Simulation summary

HSE06 on r2SCAN geometries gives an O atom (neighbours Zn at 1.87 Å (which has 2 O), Zn at 1.89 Å (4 O), Zn at 1.89 Å (4 O); 5.05 Å from the defect) at an O vacancy holding one H (charge 0; as H on metal; the missing O was bonded to 2 Ga and 1 Zn; nearest metals Ga at 1.7 Å, Zn at 2.0 Å, Ga at 2.9 Å, Zn at 3.0 Å and Zn at 3.3 Å) in amorphous gallium zinc oxide with an atomic Ga:Zn ratio of 1:5 (remark: not checked against measurements; a learned potential made the glass; it may ionize in a larger cell; this form is never the stable one in HSE06) a ¹⁷O Fermi contact term of -58.5 MHz, an oxygen-17 principal hyperfine parameter A of smallest magnitude of -52.5 MHz, a ¹⁷O hyperfine coupling Ayy (intermediate-magnitude principal value) of -52.9 MHz and a principal ¹⁷O HFCC (largest in magnitude) of -70.2 MHz. HSE06 on r2SCAN geometries predicts that an O atom (neighbours Ga at 1.86 Å (which has 4 O), Ga at 1.89 Å (5 O), In at 2.08 Å (4 O); 3.21 Å from the defect) at an O vacancy holding one H (charge 0; as H on metal; the missing O was bonded to 1 In and 2 Ga; nearest metals Ga at 1.7 Å, Ga at 2.1 Å, In at 3.0 Å, Ga at 3.2 Å and Ga at 3.3 Å) in amorphous indium gallium zinc oxide with an atomic ratio of In:Ga:Zn = 1:4:1 (remark: not checked against measurements; a learned potential made the glass; it may ionize in a larger cell; this form is never the stable one in HSE06) has a ¹⁷O Fermi contact term of -55.3 MHz, an oxygen-17 principal hyperfine parameter A of smallest magnitude of -45.3 MHz, a ¹⁷O hyperfine coupling Ayy (intermediate-magnitude principal value) of -45.6 MHz and a principal ¹⁷O HFCC (largest in magnitude) of -75.0 MHz. HSE06 on r2SCAN geometries gives an O atom (neighbours Ga at 1.96 Å (which has 5 O), Ga at 1.99 Å (4 O), In at 2.31 Å (6 O), In at 2.41 Å (7 O); 2.33 Å from the defect) at an O vacancy with one H 3.1 Å away (charge 0; as H on metal; the missing O was bonded to 1 In and 2 Ga; the metals nearest to the vacant site are Ga at 1.9 Å, Ga at 2.2 Å, In at 2.2 Å, Ga at 2.6 Å and Ga at 3.5 Å) in amorphous In-Ga oxide (In:Ga = 1:1) (remark: not checked against measurements; a learned potential made the glass; it may ionize in a larger cell; this form is never the stable one in HSE06) a ¹⁷O Fermi contact term of -37.2 MHz, an oxygen-17 principal hyperfine parameter A of smallest magnitude of -27.9 MHz, a ¹⁷O hyperfine coupling Ayy (intermediate-magnitude principal value) of -28.1 MHz and a principal ¹⁷O HFCC (largest in magnitude) of -55.7 MHz. HSE06 on r2SCAN geometries gives an O atom (neighbours Ga at 1.83 Å (which has 4 O), Zn at 1.98 Å (4 O), Zn at 1.99 Å (4 O), In at 2.35 Å (6 O); 3.59 Å from the defect) at an O vacancy holding one H (charge 0; as H on metal; the missing O was bonded to 1 Ga and 2 Zn; nearest metals Zn at 1.6 Å, Zn at 1.8 Å, Ga at 2.2 Å, Zn at 3.3 Å and Ga at 3.3 Å) in InGaZnO4 (amorphous, low density, 5.53 g/cm³) (remark: not checked against measurements; a learned potential made the glass; this form is never the stable one in HSE06) a ¹⁷O Fermi contact term of -46.7 MHz, an oxygen-17 principal hyperfine parameter A of smallest magnitude of -39.0 MHz, a ¹⁷O hyperfine coupling Ayy (intermediate-magnitude principal value) of -39.3 MHz and a principal ¹⁷O HFCC (largest in magnitude) of -61.9 MHz. HSE06 on r2SCAN geometries gives an O atom (neighbours Zn at 1.98 Å (which has 4 O), Zn at 2.05 Å (4 O), In at 2.09 Å (4 O), In at 2.25 Å (6 O); 1.72 Å from the defect) at an O vacancy holding one H (charge 0; as H on metal; the missing O was bonded to 2 In and 2 Zn; nearest metals In at 2.0 Å, Zn at 2.1 Å, Zn at 2.3 Å, In at 2.6 Å and Zn at 2.7 Å) in amorphous indium zinc oxide with an atomic In:Zn ratio of 1:3 (remark: not checked against measurements; a learned potential made the glass; it may ionize in a larger cell; this form is never the stable one in HSE06) a ¹⁷O Fermi contact term of -70.3 MHz, an oxygen-17 principal hyperfine parameter A of smallest magnitude of -59.8 MHz, a ¹⁷O hyperfine coupling Ayy (intermediate-magnitude principal value) of -60.1 MHz and a principal ¹⁷O HFCC (largest in magnitude) of -90.9 MHz. LAK on r2SCAN geometries gives an O atom (neighbours Zn at 2.05 Å (which has 4 O), Zn at 2.10 Å (4 O), In at 2.13 Å (3 O), In at 2.16 Å (5 O); 3.5 Å from the defect) at an O vacancy holding one H (charge 0; as H on metal; the missing O was bonded to 3 In and 1 Zn; nearest metals In at 1.9 Å, In at 2.4 Å, Zn at 2.5 Å, In at 2.6 Å and Zn at 3.6 Å) in amorphous In-Ga-Zn oxide (In:Ga:Zn = 4:2:3) (remark: not checked against measurements; a learned potential made the glass; it may ionize in a larger cell; this form is never the stable one in HSE06) a ¹⁷O Fermi contact term of -57.9 MHz, an oxygen-17 principal hyperfine parameter A of smallest magnitude of -46.8 MHz, a ¹⁷O hyperfine coupling Ayy (intermediate-magnitude principal value) of -47.5 MHz and a principal ¹⁷O HFCC (largest in magnitude) of -79.5 MHz. r2SCAN predicts that an O atom (neighbours Ga at 1.83 Å (which has 3 O), Zn at 1.95 Å (4 O), Zn at 2.09 Å (4 O), In at 2.39 Å (5 O); 2.63 Å from the defect) at an O vacancy with one H 4.0 Å away (charge 0; as H on metal; the missing O was bonded to 2 In and 2 Zn; the metals nearest to the vacant site are Ga at 1.8 Å, In at 2.0 Å, Zn at 2.1 Å, Zn at 2.8 Å and Zn at 3.3 Å) in amorphous indium gallium zinc oxide with an atomic ratio of In:Ga:Zn = 1:1:2 (remark: not checked against measurements; a learned potential made the glass; this form is never the stable one in HSE06) has a ¹⁷O Fermi contact term of -68.0 MHz, an oxygen-17 principal hyperfine parameter A of smallest magnitude of -48.0 MHz, a ¹⁷O hyperfine coupling Ayy (intermediate-magnitude principal value) of -48.0 MHz and a principal ¹⁷O HFCC (largest in magnitude) of -107 MHz.